When C(N)-O(i) in β-N4Si3 (charge 0, spin 1/2, on the N site with 3 Si at a mean 1.74 Å, about Cs symmetry, nucleus: N with 3 Si at 1.72 to 1.74 Å, 4.01 Å from the atom with the most spin, mean of 2 alike) is calculated with r2SCAN on HSE06 geometries (remark: in a test radical the isotropic part was over 25% off the all-electron value), the isotropic ¹⁴N hyperfine coupling a is 1.65 MHz and the axial ¹⁴N hyperfine coupling b (A∥ = a + 2b) is 1.18 MHz.